First-principles data

HSE06 on r²SCAN geometries run on a-InGaO (In:Ga = 3:1), In atom (neighbours O at 2.07, 2.09, 2.11 and 2.12 Å; nearest metal In at 3.11 Å; 2.48 Å from the defect) at an O vacancy (charge +2; the missing O was bonded to 3 In; nearest metals In at 2.5 Å, In at 2.6 Å, In at 2.9 Å, Ga at 3.1 Å and In at 3.2 Å) (remark: such values missed their lab check, which had only other elements; a learned potential made the glass; includes a lasting rearrangement of the glass) finished: quadrupole coupling C_Q of ¹¹⁵In = -256 MHz, field-gradient asymmetry η = 0.73
r²SCAN run on a-InZnO (In:Zn = 2:1), In atom (bonded to 5 O and 1 H; to 5 O without the defect; 2.03 Å from the defect) at interstitial H (charge -1; as H on metal; nearest metals In at 1.9 Å, In at 2.0 Å, Zn at 2.5 Å, Zn at 2.8 Å and In at 3.0 Å) (remark: such values missed their lab check, which had only other elements; a learned potential made the glass; usually not the lowest form at this charge) finished: quadrupole coupling C_Q of ¹¹⁵In = 133 MHz, field-gradient asymmetry η = 0.63